First-principles data

formula; space group; case; functional; remark; result
ZrSiTe; P4/nmm; -; PBE+D3(BJ); -; lowest optical phonon at the zone centre (negative if imaginary) 88.90 cm⁻¹
niobium tungsten molybdenum selenide NbW2MoSe8; Pmm2; -; rev-vdW-DF2; -; volume 20.8 Å³/atom
SnFe3Ge2; P-6m2; no spin; r²SCAN; doubtful; density of states within about 0.4 eV of the Fermi level 1.611 states/eV per atom
ordered In0.5Ga0.5Te; -; free-standing 2D crystal; HSE06@PBE; doubtful; ionization potential 5.63 eV